DFT results

α-cristobalite SiO2(101) with 4.9 F per nm², then modified (O replaced by 2 F: 3.7 per nm²), recoil ejection of OSiF3 from the surface, COM kick to OSiF$_{3}$ along the outward normal, E$_{recoil}$ = 13.1 eV, 1 O-Si bond to slab, group's O at depth 2.54 Å from topmost atom, A$_{cell}$ = 1.63 nm², T = 0 K, one run / r²SCAN molecular dynamics / potential energy change at 11.96 fs: 1.66 eV / potential energy change at 22.94 fs: 3.59 eV / potential energy change at 37.41 fs: 6.51 eV / potential energy change at 53.76 fs: 8.49 eV / potential energy change at 80.18 fs: 8.05 eV / potential energy change at 106.7 fs: 8.55 eV
bare Rh(111) surface, ordered monolayer of the phosphonic acid C18H39O3P (R-PO(OH)2 → RPO3H* + ½ H2, R = octadecyl), 1-molecule cell, 4.02 molecules/nm² / r²SCAN+rVV10 on rev-vdW-DF2 geometries (remark: this kind of calculation missed its lab check; such changes were mostly too negative) / overlayer-induced change in work function ΔW: -1.75 eV